Simulation summary

Ag2CdZrS4 in I-42m, -1.5% biaxial strain in the (100) plane / PET-MAD-S 1.6 (machine-learned potential) / ΔE vs. the undeformed cell 1.040 meV/atom / average in-plane stress (σ_xx + σ_yy)/2 (tensile > 0) -0.462 GPa
As3Ga3In2P2 in Imm2, under biaxial strain of +2% in the (001) plane / optB88-vdW / ΔE vs. the undeformed cell 5.473 meV/atom / average in-plane stress (σ_xx + σ_yy)/2 (tensile > 0) 1.688 GPa
Mg7S2Se3Te2 in R3m, under biaxial strain of +2% in the (0001) plane / DFT-PBEsol / ΔE vs. the undeformed cell 5.206 meV/atom / average in-plane stress (σ_xx + σ_yy)/2 (tensile > 0) 1.522 GPa
ordered Sn0.25Si0.75 in Pmmn, under biaxial strain of -2.25% in the (010) plane / GFN1-xTB (tight binding) / ΔE vs. the undeformed cell 10.43 meV/atom / average in-plane stress (σ_xx + σ_yy)/2 (tensile > 0) -2.998 GPa
tetragonal AgGaS2, under biaxial strain of -3% in the (001) plane / optB88-vdW / ΔE vs. the undeformed cell 7.148 meV/atom / average in-plane stress (σ_xx + σ_yy)/2 (tensile > 0) -1.756 GPa
AuInNiSn in P3m1, +1.5% biaxial strain parallel to (11-20), zero out-of-plane strain / PET-OMat-S (machine-learned potential) / ΔE vs. the undeformed cell 5.180 meV/atom / average in-plane stress (σ_xx + σ_yy)/2 (tensile > 0) 2.632 GPa
PdRuTi4 in P4/mmm, under biaxial strain of -3% in the (001) plane / HISS / ΔE vs. the undeformed cell 22.13 meV/atom / average in-plane stress (σ_xx + σ_yy)/2 (tensile > 0) -6.541 GPa
IrNaTe2 in P63/mmc, under biaxial strain of -1.5% in the (0001) plane / PET-OMat-S (machine-learned potential) / ΔE vs. the undeformed cell 3.878 meV/atom / average in-plane stress (σ_xx + σ_yy)/2 (tensile > 0) -1.544 GPa
ordered AlP0.5As0.5 in Pmc21, +1% [100] uniaxial strain / GFN1-xTB (tight binding) / ΔE vs. the undeformed cell 0.597 meV/atom / longitudinal stress in uniaxial tension (+) or compression (−) 0.886 GPa
Cs3PS3 in R3m, +1.5% [1-100] uniaxial strain / MACE-MPA-0 (machine-learned potential) / ΔE vs. the undeformed cell 0.117 meV/atom / longitudinal stress in uniaxial tension (+) or compression (−) 0.000 GPa
ordered Sc0.5Al0.5N in P3m1, under biaxial strain of -1% in the (11-20) plane / DFT (r2SCAN) / ΔE vs. the undeformed cell 1.998 meV/atom / average in-plane stress (σ_xx + σ_yy)/2 (tensile > 0) -2.539 GPa
Sn4GeSi3 in R3m, +4.5% shear strain between [1-100] and [0001] / SevenNet-l3i5 (machine-learned potential) / ΔE vs. the undeformed cell 1.972 meV/atom / shear stress component 0.489 GPa